Simulation summary

one additional N atom incorporated in an amorphous MoN matrix (individual cell, highest-lying saddle on the easiest path for long-range transport, Mo at 1.86, 2.03, 2.26 Å, zero-point vibrational energy omitted) was studied in RPBE on rescaled r²SCAN geometries (remark: not checked against measurements; the glass itself settled at a saddle, which makes this unsure; one hop may have a higher saddle; the chain of hops may not join up in DFT; exchange with the host's own atoms wasn't searched, and may be easier; for H in metallic glasses such barriers are mostly above the measured ones; a learned potential made the glass), where its permeation activation energy EP per atom with respect to N2 gas equals 2.19 eV.
Nitrogen replacing oxygen next to a scandium monovacancy in cubic Sc2O3 (q = +2, point group C1) was studied in HSE06 at r²SCAN's lattice, where its average N–O bond length over 2 bonds to the defect N equals 1.247 angstrom.
a T-phase (P42/nmc) HfO2 (001) film with 4 layers of metal ions and vacuum on both sides (indices referred to a 3.6 × 3.6 × 5.2 Å cell, in-plane lattice parameters optimized, as-cut areas used, clean surfaces) was studied in r²SCAN+rVV10 (remark: not checked against measurements; the film left that phase as it relaxed, and what it became depends on the search), where its average bond distance in metal layer 1 counting inward from the surface (mean of top and bottom) equals 2.060 angstrom and its average bond distance in metal layer 2 counting inward from the surface (mean of top and bottom) equals 2.110 angstrom.
Within r²SCAN+rVV10//rev-vdW-DF2, the decomposition of surface-bound AlH3Br to surface-bound AlH2Br and hydrogen adatom on W(110) (remark: the same calculation in rev-vdW-DF2 missed its lab check) is found to have an intrinsic activation energy of the surface step, from the adsorbed reactant of 0.03 eV.